{"formula": "Ca₃GaAs₃", "sg": "Pnma", "xc": "HSE06 hybrid DFT", "calculated band gap [eV]": 1.03}